MnFeNi4Ga2 [P4/mmm], +3% uniaxial strain along [001], other dimensions held | HISS (remark: doubtful: it relaxed to a cell whose proportions differ from the given one's by over 8%) | density of states within about 0.2 eV of the Fermi level 0.198 states/eV per atom | spin polarisation near the Fermi level 20.87 % | largest spin moment on one atom 4.228 μB | energy relative to the unstrained cell 7.400 meV/atom | uniaxial stress, positive in tension 6.442 GPa
orthorhombic Co3Ga [No. 63], FM | DFT (PBEsol) | density of states within about 0.2 eV of the Fermi level 1.087 states/eV per atom | spin polarisation near the Fermi level -56.50 % | largest spin moment on one atom 1.573 μB
cubic Cu7In [No. 225] | rVV10 | density of states within about 0.2 eV of the Fermi level 0.236 states/eV per atom
orthorhombic CoFeRhV [No. 47] | WC | density of states within about 0.2 eV of the Fermi level 0.836 states/eV per atom | mean Fermi velocity 3.392 10⁵ m/s | spin polarisation near the Fermi level -10.66 % | largest spin moment on one atom 1.542 μB
orthorhombic AgLa2Tb [No. 44] | HSE03 (remark: not the ground state) | density of states within about 0.2 eV of the Fermi level 0.971 states/eV per atom | spin polarisation near the Fermi level -4.69 % | largest spin moment on one atom 6.209 μB
rhombohedral CoOSc2 [No. 166], under uniaxial strain of -1% in the [0001] direction | HSEsol | density of states within about 0.2 eV of the Fermi level 0.439 states/eV per atom | mean Fermi velocity 4.700 10⁵ m/s | energy relative to the unstrained cell 1.001 meV/atom | uniaxial stress, positive in tension -2.216 GPa
Ir2Ni4Ga2C [P4/mmm] | DFT (r2SCAN) | density of states within about 0.2 eV of the Fermi level 0.240 states/eV per atom
tetragonal PuRh2Si2 [No. 139], under biaxial strain of +3% in the (100) plane, other dimensions fixed | TASK (remark: not the ground state) | density of states within about 0.2 eV of the Fermi level 0.585 states/eV per atom | spin polarisation near the Fermi level 44.56 % | largest spin moment on one atom 5.353 μB
IrRhGe4 [P4/mmm] | DFT (r2SCAN) | density of states within about 0.2 eV of the Fermi level 0.377 states/eV per atom
orthorhombic CePt [No. 63], under uniaxial strain of +1.2% in the [100] direction | DFT (PBEsol) | density of states within about 0.2 eV of the Fermi level 3.130 states/eV per atom | mean Fermi velocity 1.250 10⁵ m/s | spin polarisation near the Fermi level 48.06 % | largest spin moment on one atom 0.356 μB | energy relative to the unstrained cell 0.715 meV/atom | uniaxial stress, positive in tension 0.776 GPa
tetragonal Cr2ErGa2 [No. 139] | DFT (r2SCAN) | density of states within about 0.2 eV of the Fermi level 1.362 states/eV per atom | spin polarisation near the Fermi level -62.63 % | largest spin moment on one atom 3.259 μB
monoclinic I3OW [No. 12], lattice parameters set to WOBr3 values | rev-vdW-DF2 | density of states within about 0.2 eV of the Fermi level 0.775 states/eV per atom
tetragonal InNiPt6 [No. 123], under biaxial strain of +2% in the (100) plane, other dimensions fixed | WC | density of states within about 0.2 eV of the Fermi level 1.398 states/eV per atom
monoclinic ordered LaP0.8Sb0.2 [No. 12] | DFT (PBEsol) (remark: doubtful: the average over energy may be far from the value at the Fermi level itself, and can even change the other way) | density of states within about 0.2 eV of the Fermi level 0.168 states/eV per atom
hexagonal CaHMnP [No. 186] | MS-B86bl (remark: not the ground state; doubtful: it relaxed to a cell whose proportions differ from the given one's by over 8%) | density of states within about 0.2 eV of the Fermi level 0.224 states/eV per atom | spin polarisation near the Fermi level -78.18 % | largest spin moment on one atom 4.268 μB
monoclinic CaO4 [No. 15] | DFT (r2SCAN) | density of states within about 0.2 eV of the Fermi level 0.817 states/eV per atom
monoclinic ReS2Se2Sn [No. 6], P = 4 GPa | r2SCAN+rVV10 | density of states within about 0.2 eV of the Fermi level 0.575 states/eV per atom
tetragonal Mn6N2SnZn [No. 123] | mTASK | density of states within about 0.2 eV of the Fermi level 0.438 states/eV per atom | spin polarisation near the Fermi level -4.54 % | largest spin moment on one atom 4.169 μB
CoIr3 [Pm-3m] | MS2 | density of states within about 0.2 eV of the Fermi level 1.263 states/eV per atom | mean Fermi velocity 4.267 10⁵ m/s
Ta2RuCo3Ni2 [Cmmm] | DFT (r2SCAN) | density of states within about 0.2 eV of the Fermi level 0.383 states/eV per atom | spin polarisation near the Fermi level -66.70 % | shear modulus (Hill average) 124.4 GPa | Young's modulus (Hill average) 317.5 GPa | largest spin moment on one atom 1.148 μB | Poisson's ratio (Hill average) 0.276
orthorhombic ordered Hf0.25Ti0.75Si [No. 47] | DFT (PBEsol) | density of states within about 0.2 eV of the Fermi level 0.563 states/eV per atom
monoclinic In3Ir4Pb3 [No. 10] | SCAN | density of states within about 0.2 eV of the Fermi level 0.385 states/eV per atom
hexagonal AlAuB4 [No. 191] | WC | density of states within about 0.2 eV of the Fermi level 0.137 states/eV per atom
cubic InPt7 [No. 225] | rSCAN (remark: doubtful) | density of states within about 0.2 eV of the Fermi level 1.056 states/eV per atom